| Formula | Space group | Case | Theory | Remark | Result |
|---|---|---|---|---|---|
| ordered C2Si0.5Ge2.5 | No. 8 | - | PBEsol | - | bulk elastic modulus 138 GPa |
| ScAgCuIn | F-43m | +2% biaxial strain in the (001) plane, other dimensions held | r2SCAN | without LO-TO splitting | highest Γ-point phonon frequency 200 cm-1 |
| SnLu3C | No. 221 | - | r2SCAN | - | e-ph coupling constant 0.276; mean free path of electrons at 300 K 7.237 nm |
| Ga3InP2As2 | No. 156 | under 1 GPa | PBEsol | - | theoretical band gap 0.6 eV |
| ScHf2Pt3 | P4/mmm | - | PET-OMAD-S (machine-learned potential) | - | isotropic shear modulus μ (Hill approximation) 36.21 GPa; VRH Young's modulus 100.4 GPa; single-crystal elastic constant C11 167.9 GPa; single-crystal elastic constant C12 131.2 GPa; single-crystal elastic constant C13 135.2 GPa; single-crystal elastic constant C33 187.1 GPa |
| NaRa2O6I | Fm-3m | - | PBEsol | - | lowest zone-center optical phonon frequency (negative if imaginary) 84.26 cm-1; average high-frequency dielectric constant 3.726; direction-averaged n(0) 1.930; linear birefringence (e-ray index minus o-ray index) 0.000 |
| B2PAs | No. 115 | under 4 GPa | HSE06 | - | theoretical min. direct gap 1.998 eV |
| SnCsF2Br | No. 8 | uniaxial [010] strain of -1.5% | PBEsol | - | volume per atom 29 Å^3/atom |